| Crystal | Symmetry | System | Theory | Remark | Result | experiment |
|---|---|---|---|---|---|---|
| La$_2$PdGa | P4/mmm, #123 | (110)-oriented surface, t$_{film}$ = 10.3 Å | r2SCAN+SOC | - | electron work function 2.7 eV | - |
| MgSc2Se | R-3m | (11-20) surface, 5.4 Å film | r2SCAN+D3(BJ)-ATM | - | electron work function 3.2 eV | - |
| Sc$_3$RuPt$_2$ | - | slab cut parallel to the (10$\bar{1}$0) plane, approx. thickness: 12 Å, orientation: {211} (parent cubic basis) | r2SCAN meta-GGA | - | calculated band gap 0.0 eV | - |
| PdAu6 | P4/mmm | neutral Pd vacancy, 28-atom cell, Au-rich | r2SCAN+D3(BJ)-ATM | - | E$_f$ 1.0 eV | - |
| NaAuS2O8 | P21/c | neutral S-on-Au antisite, 48-atom cell | DFT (PBEsol) | - | M$_{tot}$ per cell 1 μ_B; largest on-site spin moment 0.253 μ_B | - |
| Mg$_9$In$_2$Al | P4/mmm, #123 | - | optB88-vdW | - | electronic density of states near the Fermi level (within about 0.4 eV) 0.392 states/eV per atom | - |
| Sc$_3$In$_2$AlN$_6$ | P2/m, #10 | Pb substitutional on In, 1/4 substitution | r2SCAN+SOC | - | substitutional energy 2.9 eV | - |
| ordered Ge$_{0.5}$Si$_{2.5}$N$_4$ | I$\bar{4}$, #82 | neutral missing N atom (next to 3 Si), cell size N$_{atoms}$ = 28 | DFT (PBEsol) | - | M$_{tot}$ per cell 1 μ_B; largest on-site spin moment 0.078 μ_B | - |
| LaNiCuSi$_2$ | P4/nmm, #129 | (100)-oriented surface, t$_{film}$ = 6.1 Å | optPBE-vdW | doubtful: it includes the strain energy of another functional's geometry | surface energy γ 1.5 J m-2 | - |
| Ni$_4$Cu | I4/m, #87 | - | HSE06 hybrid DFT | doubtful: it includes the strain energy of another functional's geometry | ΔH$_f$ 0.0 eV per atom | - |
| La$_3$TiAl$_2$O$_9$ | Cmmm, #65 | neutral missing O atom (site 3 of 4), cell size N$_{atoms}$ = 30 | r2SCAN meta-GGA | - | electronic density of states near the Fermi level (within about 0.4 eV) 0.167 states/eV per atom; spin polarization around the Fermi energy 68.47 %; M$_{tot}$ per cell 1.997 μ_B; largest on-site spin moment 0.610 μ_B | - |
| NbWMo$_4$ | Cmm2, #35 | (010)-oriented surface, t$_{film}$ = 8.9 Å | HSE12s+SOC | - | electronic density of states near the Fermi level (within about 0.2 eV) 0.656 states/eV per atom | - |
| CdO | P6$_3$/m, #176 | (0001)-oriented surface, t$_{film}$ = 3.7 Å | vdW-DF2 | doubtful: it includes the strain energy of another functional's geometry | surface energy γ 0.6 J m-2 | CdO (Fm-3m): mean surface energy = 0.5 J/m² (rough surface enthalpy from heat of dissolution of powder, heat of solution calorimetry) |
| SrMoNiP$_2$ | I$\bar{4}$m2, #119 | - | PET-OMat-S (machine-learned potential) | - | Hill shear modulus 36.78 GPa; Hill Young's modulus E$_H$ 95.81 GPa; C11 141.6 GPa; C12 90.75 GPa; C13 50.68 GPa; C33 94.46 GPa | - |
| monoclinic InNbO$_4$ | - | Ir substitutional on Nb, 1/4 substitution | HSE12s | - | calculated largest spacing between adjacent energy levels near the Fermi level 1.713 eV; calculated HOMO-LUMO energy gap ΔE$_{HL}$ 1.713 eV; M$_{tot}$ per cell 2 μ_B; largest on-site spin moment 1.211 μ_B | - |
| Zr$_2$Si | P$\bar{6}$2m, #189 | - | r2SCAN meta-GGA | - | electronic density of states near the Fermi level (within about 0.2 eV) 0.619 states/eV per atom | - |
| InGaP2 | P-4m2 | - | HSEsol | - | calculated largest spacing between adjacent energy levels near the Fermi level 1.857 eV; calculated HOMO-LUMO energy gap ΔE$_{HL}$ 1.857 eV | Ga0.5In0.5P (alloy, F-43m): band gap = 1.9 eV (298 K, direct, random alloy (disordered Ga/In)) |
| KHg$_2$AlS$_4$ | I222, #23 | neutral Hg antisite on the Al site, cell size N$_{atoms}$ = 32 | mBEEF | - | M$_{tot}$ per cell 0.998 μ_B; largest on-site spin moment 0.126 μ_B | - |
| ScAlO$_3$ | - | slab cut parallel to the (010) plane, around 8 Å in thickness, indices relative to the ordered structure's axes, outermost Sc exchanged for Ga | r2SCAN meta-GGA | - | electron affinity χ 3.2 eV | - |
| Y3Si | Pnma | neutral Y vacancy (14-fold site), 32-atom cell, Y-rich | r2SCAN+rVV10 | doubtful: it includes the strain energy of another functional's geometry | E$_f$ 2.9 eV | - |
| Ti$_6$Al$_2$C | Fm$\bar{3}$m, #225 | (111)-oriented surface, t$_{film}$ = 9.4 Å | DFT (PBEsol) | - | electronic density of states near the Fermi level (within about 0.2 eV) 1.300 states/eV per atom; spin polarization around the Fermi energy 18.35 %; largest on-site spin moment 0.334 μ_B | - |
| YAsTe | Pnma, #62 | Bi substitutional on Te, 1/8 substitution | r2SCAN meta-GGA | doubtful: the cells may differ in a second way, such as a distortion that only some of them made, so their differences needn't come from the stated change | lattice parameter a 18.16 Å; cell parameter along the b axis 4.121 Å; length of lattice vector c 4.120 Å; average of the 5 shortest interatomic distances from the doping site 3.201 Å; relative variation of the volume per atom 0.037 % | - |
| CaMnOS | Cmc2$_1$, #36 | - | r2SCAN meta-GGA | not the ground state | V/N 18 Å³ per atom | - |
| BaAuZnIn | R3m, #160 | - | r2SCAN+SOC | doubtful: it includes the strain energy of another functional's geometry | ΔH$_f$ -0.5 eV per atom | - |
| TaPt$_9$Ga$_2$ | P4/mmm, #123 | neutral missing Ga atom, 24-atom simulation cell, with respect to the elemental phases | PET-MAD-S 1.6 (machine-learned potential) | - | E$_f$ 2.3 eV | - |
| ErCuGe | P6$_3$mc, #186 | (11$\bar{2}$0)-oriented surface, t$_{film}$ = 4.2 Å | SevenNet-l3i5 (machine-learned potential) | doubtful | surface energy γ 1.4 J m-2 | - |
| A15 V3Sn | Pm-3n | Mo substituting for V, 1 in 24 | MS-PBEl | doubtful: it includes the strain energy of another functional's geometry | substitutional energy -0.1 eV | - |
| PdAu$_7$ | Fm$\bar{3}$m, #225 | neutral missing Pd atom, Pd-rich limit, 32-atom supercell | r2SCAN meta-GGA | - | E$_f$ 1.0 eV | - |
| CsHO | Pnma, #62 | (010)-oriented surface, t$_{film}$ = 8.6 Å | SevenNet-l3i5 (machine-learned potential) | - | surface energy γ 0.2 J m-2 | - |
| SnGe5N8 | I-4 | neutral N vacancy (next to 3 Ge), 28-atom cell | r2SCAN meta-GGA | - | mean outward displacement of first-shell atoms from the defect site -0.046 Å; maximum host-atom displacement Δr$_{max}$ 0.159 Å | - |
| Cd$_2$Zn$_3$S$_2$Te$_3$ | R3m, #160 | - | Stillinger-Weber (force field) | - | Hill shear modulus 27.77 GPa; Hill Young's modulus E$_H$ 72.80 GPa; C11 106.6 GPa; C12 48.13 GPa; C13 40.94 GPa; C33 104.3 GPa | - |
| Fr$_2$PdH$_6$ | Fm$\bar{3}$m, #225 | - | HSE06 hybrid DFT | - | calculated minimum direct band gap 4.412 eV | - |